Calculations on SrY2Rh9 (space group R-3m, #166) with DFT (r2SCAN) yield a ρλ product along the least favorable axis of 14.5 ×10⁻¹⁶ Ω m². With DFT (r2SCAN), we obtain for NaYGe2O6 (space group C2/c, #15) a number of 4d electrons per yttrium atom in filled states of 1.2, a mean energy of the filled yttrium 4d states measured from the valence band edge of -2.23 eV, a number of 4s electrons per germanium atom in filled states of 0.6, a mean energy of the filled germanium 4s states measured from the valence band edge of -6.80 eV, a number of 4p electrons per germanium atom in filled states of 1.0 and a mean energy of the filled germanium 4p states measured from the valence band edge of -3.54 eV. With DFT (r2SCAN), we obtain for ZrZn2Sb (space group I-4m2, #119) an electronic density of states N(E_F) with SO coupling of 0.33 per eV per atom. Calculations on MgTi2In4 (space group I4/mmm, #139) with DFT (r2SCAN) yield an average volume per atom of 22.1 Å³/atom. Calculations on C18H38Cl4CrO4Zn2 (space group P-1) with r2SCAN+rVV10 yield an average volume per atom of 9.2 Å³/atom. Calculations on C6H4Cl2O2S (space group P2_1/c, #14) with r2SCAN+rVV10 shifted to the HSE06 gap yield a refractive index n (λ → ∞) of 1.80, a high-frequency dielectric constant ε_∞ of 3.24, a n at 589 nm of 1.85, a long-wavelength birefringence of 0.244, an optical birefringence at 589 nm of 0.274 and an Abbe value of 23. With DFT (r2SCAN), we obtain for CeAc2UN4 (space group P2/m) an electronic density of states N(E_F) with SO coupling of 0.48 per eV per atom. With DFT (r2SCAN), we obtain for La2HfN2S2 (space group I4/mmm) a B/G ratio of 1.66, a v_l of 5.59 km/s, a v_t of 3.23 km/s, a mean sound velocity v_m of 3.59 km/s, a Debye temperature of 400 K and a κ_L,min of 0.94 W/m-K.